First-principles data

amorphous SiO2 with 4.1 OH/nm², MoCl5 adsorbed on a full inhibitor layer of butyl(dimethylamino)dimethylsilane (bound by SiMe2(nBu)(NMe2) + H* → SiC6H15* + C2H7N; 2.1 per nm²), less one molecule per cell,, 1.45 nm² cell
functional: transition-state theory on rev-vdW-DF2//r2SCAN+rVV10
remark: not checked against measurements; one patch of a glass that a learned potential made; the slab has a lower form; with estimated vibrations
Arrhenius activation energy of molecular desorption (400 °C): 0.48 eV
log10 of the rate constant of molecular desorption in s⁻¹ (250 °C): 11.9
log10 of the rate constant of molecular desorption in s⁻¹ (400 °C): 13.0

bare Ru(0001), bis(cyclopentadienyl)ruthenium adsorbed on a full inhibitor layer of acetylacetone (enol) (bound by Hacac → C5H7O2* + ½ H2; 2.5 per nm²), less one molecule per cell,, 1.57 nm² cell
functional: transition-state theory on optB88-vdW//r2SCAN+rVV10
remark: not checked against measurements; with estimated vibrations
Arrhenius activation energy of molecular desorption (250 °C): 0.76 eV
log10 of the rate constant of molecular desorption in s⁻¹ (150 °C): 7.2
log10 of the rate constant of molecular desorption in s⁻¹ (250 °C): 9.0
log10 of the rate constant of molecular desorption in s⁻¹ (350 °C): 10.1

bare W(110), tetrakis(dimethylamido)molybdenum adsorbed on a full inhibitor layer of butanethiol (bound by BuSH → C4H9* + S* + ½ H2; 2.7 per nm²), 1.48 nm² cell
functional: transition-state theory on r2SCAN+rVV10
remark: not checked against measurements; with estimated vibrations
Arrhenius activation energy of molecular desorption (250 °C): 0.86 eV
log10 of the prefactor of molecular desorption in s⁻¹ (250 °C): 18.6
log10 of the rate constant of molecular desorption in s⁻¹ (150 °C): 8.4
log10 of the rate constant of molecular desorption in s⁻¹ (250 °C): 10.4
log10 of the rate constant of molecular desorption in s⁻¹ (350 °C): 11.7

amorphous Si3N4 with surface densities of 4.3 NH2 and 4.3 NH per nm², HfCl4 adsorbed on a full inhibitor layer of butyltrihydroxysilane (bound by Si(nBu)(OH)3 + NH2* → SiC4H11O3* + NH3; 3.4 per nm²), less one molecule per cell,, 1.16 nm² cell
functional: transition-state theory on ωB97M-V//r2SCAN+rVV10
remark: not checked against measurements; one patch of a glass that a learned potential made; the reference layer relaxed to a lower form; the slab has a lower form; with estimated vibrations
Arrhenius activation energy of molecular desorption (250 °C): 1.95 eV
log10 of the rate constant of molecular desorption in s⁻¹ (150 °C): -4.4
log10 of the rate constant of molecular desorption in s⁻¹ (250 °C): 0.0
log10 of the rate constant of molecular desorption in s⁻¹ (350 °C): 3.0